Calculated properties

Within r²SCAN+D3(BJ), monoclinic ordered Mg0.25Cd0.75S0.25Se0.75 [Cm, #8] is found to have a calculated band gap of 1.56 eV.

The (110) surface of tetragonal Hf2MnIn [P4/mmm, #123] (6.6-Å-thick slab) was studied in r2SCAN, where its calculated band gap equals 0.00 eV.

A neutral missing titanium atom (next to 2 C and 4 N) in monoclinic Ti4CrCN4 [C2/m, #12] (30-atom supercell, referenced to the pure elements) was studied in MACE-MPA-0 (machine-learned potential) (remark: not the ground state), where its defect formation energy equals 4.52 eV.

Al substituting for Co in HfFeCo4 [F-43m] (1 in 16) was studied in PBEsol, where its density of states within about 0.4 eV of the Fermi level equals 1.202 states/eV per atom, its spin polarisation near the Fermi level equals -58.58 %, its net spin moment of the cell equals 26.72 μB and its largest spin moment on one atom equals 2.719 μB.

Within LDA, CsInVCl6 [P312] (remark: not the ground state) is found to have a largest spin moment on one atom of 2.393 μB.

Na substituting for Pb (site 3 of 5) in Pb5SnS2Te4 [Pm] (1 in 10) was studied in HSE06 (remark: doubtful: it includes the strain energy of another functional's geometry), where its substitution energy equals -0.49 eV.

Within r²SCAN+D3(BJ), a neutral missing tellurium atom in orthorhombic ordered ZnSe0.75Te0.25 [Pmm2, #25] (32 atoms per supercell) is found to have a calculated widest gap near the Fermi level of 1.885 eV and a calculated gap between filled and empty levels of 1.885 eV.

A substitutional gold impurity at the ruthenium site (site 3 of 5) in hexagonal Ru9Ir [P-6m2, #187] (2.78% Au-doped) was studied in PBEsol (remark: doubtful: the average over energy may be far from the value at the Fermi level itself, and can even change the other way), where its density of states within about 0.4 eV of the Fermi level equals 0.847 states/eV per atom.

Within PBEsol, tetragonal Cs2CaCl2I2 [I4/mmm, #139] is found to have a bulk modulus of 16 GPa.

Within PBEsol, the (100) surface of tetragonal WRh3 [I4/mmm, #139] (9.5-Å-thick slab) is found to have a surface energy of 3.14 J/m².

Within MACE-MPA-0 (machine-learned potential), hexagonal Sc3Pd2Zn3 [P-62m, #189] is found to have a shear modulus (Hill average) of 31.47 GPa, a Young's modulus (Hill average) of 82.69 GPa, an elastic constant C11 of 109.8 GPa, an elastic constant C12 of 52.68 GPa, an elastic constant C13 of 60.08 GPa and an elastic constant C33 of 101.4 GPa.

Within HISS, the (11-20) surface of hexagonal CoNiCu2 [P-6m2, #187] (7.4-Å-thick slab) (remark: doubtful: the cells may be in different spin or electronic states, so their differences needn't come from the stated change) is found to have a density of states within about 0.2 eV of the Fermi level of 0.299 states/eV per atom, a spin polarisation near the Fermi level of -14.37 % and a largest spin moment on one atom of 2.016 μB.

The (010) surface of orthorhombic ytterbium dibromide [Pnnm, #58] (10.2-Å-thick slab) was studied in TASK (remark: 4f levels left out), where its ionization potential equals 7.93 eV.

A neutral indium antisite on the palladium site in hexagonal Pd3In [P63/mmc, #194] (24-atom supercell, Pd-rich conditions) was studied in HSE06 (remark: doubtful: it includes the strain energy of another functional's geometry), where its defect formation energy equals 1.50 eV.

The (10-11) surface of hexagonal magnesium diboride (8.5-Å-thick slab) was studied in r²SCAN+rVV10, where its surface energy equals 2.12 J/m².

Within SG4, the (100) surface of orthorhombic Ba2HgSbBi [Cmc21, #36] (7.4-Å-thick slab) is found to have an electron affinity of 2.84 eV.